{"formula": "Mg2SnGeO6", "sg": "R3", "xc": "LDA", "crystal density [g/cm^3]": 5.455, "average nearest-neighbour interatomic distance [Å]": 1.941, "length of lattice vector a [Å]": 5.087, "unit-cell edge length c [Å]": 13.69, "⟨d_NN⟩ (Sn site, 6-fold coordination) [Å]": 2.065}
{"formula": "CaZrCo10", "sg": "P6/mmm", "xc": "PBE", "crystal density [g/cm^3]": 7.425, "average nearest-neighbour interatomic distance [Å]": 2.480, "length of lattice vector a [Å]": 4.840, "unit-cell edge length c [Å]": 7.943, "⟨d_NN⟩ (Zr site, 18-fold coordination) [Å]": 3.009}
{"formula": "Ni", "sg": "Im-3m, #229", "xc": "PBE", "crystal density [g/cm^3]": 8.876, "average nearest-neighbour interatomic distance [Å]": 2.425, "length of lattice vector a [Å]": 2.800, "⟨d_NN⟩ (Ni site, 8-fold coordination) [Å]": 2.425, "expt.": "Ni (Fm-3m): density 8.8 g/cm³; Ni (bcc, Im-3m): a = 2.82 Å (film, for GaAs(001), epitaxial on GaAs(001), grown at 170 K)"}
{"formula": "TaVC2 (tantalum vanadium carbide)", "sg": "R-3m, #166", "xc": "PBEsol", "crystal density [g/cm^3]": 10.68, "average nearest-neighbour interatomic distance [Å]": 2.134, "length of lattice vector a [Å]": 3.055, "unit-cell edge length c [Å]": 14.77, "⟨d_NN⟩ (V site, 6-fold coordination) [Å]": 2.116}
{"formula": "SnZnSeTe", "sg": "R3m, #160", "xc": "rVV10", "crystal density [g/cm^3]": 5.470, "average nearest-neighbour interatomic distance [Å]": 2.732, "length of lattice vector a [Å]": 4.172, "unit-cell edge length c [Å]": 23.61, "⟨d_NN⟩ (Zn site, 6-fold coordination) [Å]": 3.081}
{"formula": "Pt3CoGeSi3", "sg": "Pm, #6", "xc": "r²SCAN", "crystal density [g/cm^3]": 11.49, "average nearest-neighbour interatomic distance [Å]": 2.363, "length of lattice vector a [Å]": 5.463, "cell length b [Å]": 3.541, "unit-cell edge length c [Å]": 5.986, "lattice angle β of the conventional cell [deg]": 90.41}
{"formula": "InGa2PSb2", "sg": "I-4m2, #119", "xc": "PBEsol", "crystal density [g/cm^3]": 5.349, "average nearest-neighbour interatomic distance [Å]": 2.566, "length of lattice vector a [Å]": 4.246, "unit-cell edge length c [Å]": 18.21, "⟨d_NN⟩ (Sb site, 4-fold coordination) [Å]": 2.691}
{"formula": "WCrO6 (tungsten chromium oxide)", "sg": "P6/mmm, #191", "xc": "LDA", "crystal density [g/cm^3]": 5.045, "average nearest-neighbour interatomic distance [Å]": 1.825, "length of lattice vector a [Å]": 7.182, "unit-cell edge length c [Å]": 7.335, "⟨d_NN⟩ (Cr site, 6-fold coordination) [Å]": 1.816}